formula	space group	case	theory	remark	result
NiCuAl2	Cm	neutral Ni on the Al site (next to 9 Al and 3 Ni), cell size N_atoms = 36	DFT-HSE06	-	density of states within about 0.4 eV of the Fermi level 0.374 states/eV per atom
ZrPd2Si2	I4/mmm	neutral N at an interstitial site, cell size N_atoms = 25	DFT-HSE06	-	density of states within about 0.4 eV of the Fermi level 0.337 states/eV per atom
Sc2AlSi2	P4/mbm	neutral Si-on-Sc antisite, 30-atom cell	DFT-HSE06	-	density of states within about 0.4 eV of the Fermi level 0.299 states/eV per atom
Mg4YCu	Cmmm	Cd at the Mg position (site 2 of 6), 1 in every 32 substituted	DFT-r2SCAN	-	density of states within about 0.4 eV of the Fermi level 0.493 states/eV per atom
MnFe4Pt4Ni	P4mm	Au substituting for Pt (site 3 of 4), 25% Au	DFT-r2SCAN	not the ground state	density of states within about 0.4 eV of the Fermi level 0.627 states/eV per atom; spin polarisation near the Fermi level -55.75 %; net spin moment of the cell 18.42 μB; largest spin moment on one atom 3.903 μB
MgRh2Si	P4/mmm	Zn at the Mg position, 1 in every 8 substituted	DFT (LDA)	-	density of states within about 0.4 eV of the Fermi level 0.343 states/eV per atom
SnGeIn4Se8	R3m	neutral In vacancy (6-fold site), 28-atom cell	DFT (LDA)	-	density of states within about 0.4 eV of the Fermi level 0.237 states/eV per atom
Hf6Zr2C4N	C2/m	-	HISS	doubtful: the average over energy may be far from the value at the Fermi level itself, and can even change the other way	density of states within about 0.4 eV of the Fermi level 0.256 states/eV per atom